First-principles data

At the DFT (r2SCAN) level, AlMn2Si in I4/mmm shows a magnetization M of 0.00 Bohr magnetons per atom.

According to r2SCAN+U, dipotassium manganate (K2MnO4) in Pnma (remark: the magnetic order is undecided) has a magnetization M of 0.14 Bohr magnetons per atom.

At the DFT (r2SCAN) level, NiSr6 in Cmcm shows a magnetization M of 0.00 Bohr magnetons per atom.

At the DFT (r2SCAN) level, AlNi12Pt3 in P4/mmm shows a magnetization M of 0.57 Bohr magnetons per atom.